Computed values

Within r2SCAN+U+rVV10, Cs2NaWCl6 [Fm-3m] is found to have an electron density of states mass of 0.87 m_e, an effective density of conduction states at 300 K of 2.1e+19 per cm³, a distance to the next conduction band of its spin of 0.24 eV, a hole mass of 2.4 m_e, a hole density of states mass of 3.3 m_e and an effective density of valence states at 300 K of 1.5e+20 per cm³.
Within r2SCAN+rVV10, Ti2TaS6 [C2/m] is found to have a bulk modulus of 43 GPa.
Within r2SCAN, Mn2FePt8 [C2/m] is found to have a sizes of spin moments (with spin-orbit coupling, Mn) of 3.98 μB, a sizes of spin moments (with spin-orbit coupling, Fe) of 3.48 μB and a net spin moment (with spin-orbit coupling) of 4.28 μB per formula unit.
Within r2SCAN shifted to the HSE06 gap, lithium calcium gallium phosphide (LiCaGaP2) [C2/m, no. 12] is found to have a computed onset above band gap of 0.22 eV, an onset of direct absorption at 10 per μm of 2.93 eV, a direct absorption at 589 nm of 2.7 per μm and an efficiency of an ideal solar cell 0.5 μm thick by direct absorption of 21.8 %.
Within r2SCAN, Mg2CoPd9 [P4/mmm] is found to have a formation energy of -0.30 eV/atom.
Within r2SCAN, Fe2Pd5Pt4 [P2/m] is found to have a site moments (Fe) of 3.37 μB.
rubidium silver oxide (Rb3AgO3) [P-1, no. 2] was studied in r2SCAN, where its electron density of states mass equals 19 m_e, its effective density of conduction states at 300 K equals 2.1e+21 per cm³, its distance to the next conduction band equals 0.44 eV, its hole mass equals 12 m_e, its hole density of states mass equals 14 m_e and its effective density of valence states at 300 K equals 1.3e+21 per cm³.
Within r2SCAN, CaMg14Hf [P-6m2] is found to have a unscreened plasma energy of free electrons of 3.81 eV, a least unscreened plasma energy over polarisations of 3.39 eV, a lowest plasmon of 11.08 eV, a plasmonic quality −ε1/ε2 at 633 nm of 1.3, a sunlight absorbed by an opaque piece of 20 % and a daylight through a 10 nm film of 24 %.
Within HSE06, barium strontium rhodium oxide (BaSr2RhO5) [Immm, no. 71] is found to have a sizes of the largest moments within atomic spheres (Rh) of 0.51 μB and a sizes of the largest moments within atomic spheres (O) of 0.28 μB.
Within r2SCAN + spin-orbit coupling, AgScTe2 [P-421m] is found to have a valence spin splitting of 0.00 meV, a valence spin splitting coefficient α of 0.08 eV Å and a conduction spin splitting of 0.00 meV.
Within r2SCAN+rVV10, C14H12N4O5 [P-1, no. 2] is found to have an electrons per atom (filled shells, C 2p) of 2.7, a band centre from the valence band top (filled shells, C 2p) of -5.29 eV, an electrons per atom (filled shells, H 1s) of 0.6, a band centre from the valence band top (filled shells, H 1s) of -6.02 eV, an electrons per atom (filled shells, O 2p) of 4.3 and a band centre from the valence band top (filled shells, O 2p) of -4.24 eV.
Within r2SCAN, barium plutonium hafnium nitride (Ba2PuHfN4) [P4mm, no. 99] is found to have an energy above hull of 25 meV/atom, a cohesive energy of 5.46 eV/atom, a density of 8.19 g/cm³ and a formation energy with spin-orbit coupling of -1.381 eV/atom.